Calculated properties

Q: What does r²SCAN give for TlHBr2 (I4/mcm)?
A: The hole effective mass (harmonic mean over directions) is 0.601 m_e.

Q: What does LDA give for Zn2SiO4 (I-42m)?
A: The hole effective mass (harmonic mean over directions) is 1.859 m_e.